When Ca2Nb2O7 (C2/m) is calculated with r2SCAN, the C44 is 37.2 GPa, the C55 is 41.7 GPa, the C66 is 31.9 GPa, the C15 is -12.6 GPa, the C25 is 18.7 GPa and the C35 is -0.2 GPa.
We ran r2SCAN+rVV10 on LaSb$_{3}$S$_{6}$ (P2$_{1}$/m, No. 11) and found that its C44 is 18.8 GPa, its C55 is 12.6 GPa, its C66 is 28.4 GPa, its C15 is 8.5 GPa, its C25 is 5.3 GPa and its C35 is -0.2 GPa.
When Ni$_{5}$PdPt$_{4}$ (P4/mmm, No. 123) is calculated with r2SCAN, the C11 is 347 GPa, the C12 is 147 GPa, the C13 is 183 GPa, the C33 is 283 GPa, the C44 is 132 GPa and the C66 is 80.2 GPa.
When Mg$_{4}$NiCu (P6$_{2}$22, No. 180) is calculated with r2SCAN, the C11 is 123 GPa, the C12 is 40.6 GPa, the C13 is 33.5 GPa, the C33 is 135 GPa and the C44 is 21.3 GPa.
We ran r2SCAN on Rb2LiLa(BO3)2 (P21/c) and found that its C46 is -0.2 GPa.
When NiTa4S8 (P63/mmc) is calculated with r2SCAN, the C11 is 230 GPa, the C12 is 66.9 GPa, the C13 is 26.0 GPa, the C33 is 118 GPa and the C44 is 42.9 GPa.
When Ba$_{3}$Ni$_{2}$Zn$_{4}$ (C2/m, No. 12) is calculated with r2SCAN, the C44 is 8.0 GPa, the C55 is 12.6 GPa, the C66 is 13.8 GPa, the C15 is 1.4 GPa, the C25 is -2.6 GPa and the C35 is 0.2 GPa.
When VRu2Ir (P1) is calculated with r2SCAN, the C24 is -2.1 GPa, the C25 is -7.8 GPa, the C26 is 4.7 GPa, the C34 is -3.9 GPa, the C35 is -0.8 GPa and the C36 is 6.4 GPa.
When MgTiCoRh (F$\bar{4}$3m, No. 216) is calculated with r2SCAN, the C11 is 220 GPa, the C12 is 101 GPa and the C44 is 77.9 GPa.
We ran r2SCAN on La$_{3}$OsO$_{7}$ (Cmcm, No. 63) and found that its C44 is 53.0 GPa, its C55 is 77.0 GPa and its C66 is 68.5 GPa.
When YMnB$_{4}$ (Pbam, No. 55) is calculated with r2SCAN, the C44 is 183 GPa, the C55 is 183 GPa and the C66 is 228 GPa.
We ran r2SCAN on Hf$_{2}$AlGe (P2$_{1}$/m, No. 11) and found that its C11 is 257 GPa, its C12 is 77.4 GPa, its C13 is 89.7 GPa, its C22 is 225 GPa, its C23 is 103 GPa and its C33 is 186 GPa.